Computed values

Q: What does DFT-r2SCAN give for Sn2ZrSiO6 (Amm2)?
A: The hole effective mass (harmonic mean over directions) is 0.480 m₀.

Q: What does DFT-PBEsol give for ordered AgTa0.5Nb0.5O3 (R3)?
A: The hole effective mass (harmonic mean over directions) is 1.765 m₀.

Q: What does DFT (LDA) give for a sheet of GeBiSbTe4?
A: The hole effective mass (harmonic mean over directions) is 0.425 m₀.

Q: What does DFT-r2SCAN give for Mg3Zn3STe5 (P3m1)?
A: The hole effective mass (harmonic mean over directions) is 0.379 m₀.

Task: estimate the DFT-r2SCAN result for Sc2Cd3SnO8 (Cm) (+1% uniaxial strain along [001]).
Answer: hole effective mass (harmonic mean over directions) 3.589 m₀, strain-induced change in total energy 0.385 meV per atom and uniaxial stress σ (positive in tension) 1.011 GPa

Q: What does PBE+U give for NaLaHf2O6 (P4/mmm) (on the lattice of NaLaTi2O6) (remark: doubtful)?
A: The hole effective mass (harmonic mean over directions) is 1.583 m₀.

Task: estimate the DFT-PBE result for HfZrGe2O8 (C2/m).
Answer: hole effective mass (harmonic mean over directions) 1.758 m₀

Task: estimate the r²SCAN+rVV10 result for ordered Ge0.5Si0.5C (P-4m2).
Answer: hole effective mass (harmonic mean over directions) 0.400 m₀

Q: What does DFT-r2SCAN give for Sb2Sn2O7 (Fd-3m)?
A: The hole effective mass (harmonic mean over directions) is 2.568 m₀.

Q: What does DFT-PBE give for Bi2TiMoO8 (C2)?
A: The hole effective mass (harmonic mean over directions) is 1.188 m₀.

Task: estimate the DFT-r2SCAN result for ordered KTa0.5Nb0.5O3 (R3m) (remark: doubtful).
Answer: hole effective mass (harmonic mean over directions) 1.458 m₀

Task: estimate the DFT-PBEsol result for Li3GeC2 (Imm2) (remark: doubtful).
Answer: hole effective mass (harmonic mean over directions) 0.982 m₀